Calculations on one Nb atom on free-standing monolayer h-BN with a six-atom hole (one ring) (where it lands, in a periodic sheet of 66 atoms) with HSE06+rVV10 on r2SCAN+rVV10 geometries yield an ε_HOMO relative to E_vac on the atom's side of -5.60 eV and an ε_LUMO relative to E_vac on the atom's side of -3.16 eV.
With r2SCAN+rVV10, we obtain for one Mo atom on free-standing monolayer 1H-MoS2 with one S vacancy in the top face, under 4% biaxial tensile strain (relaxed adsorption geometry, approach from above, periodic sheet of 80 atoms) an ε_HOMO relative to E_vac on the atom's side of -5.65 eV and an ε_LUMO relative to E_vac on the atom's side of -5.07 eV.